First-principles data

r2SCAN with HSE06 band edges gives Si on P's site in MgSiP2 (Pna21) (site 4a at 0.1 0.15 0.4) a zero-phonon line for electron capture in charge state 0 of 1.36 eV, a Franck-Condon shift dFC for capture of an electron by a center of charge 0 of 0.26 eV, an average phonon energy for electron capture in charge state 0 of 38 meV, a S (Huang–Rhys, lower bound) for e⁻ capture at q = 0 of 6.8, a configuration-coordinate crossing-point barrier for electron capture by the 0 charge state of 1.17 eV and a peak photon energy emitted if electron capture by the 0 charge state is radiative of 1.10 eV.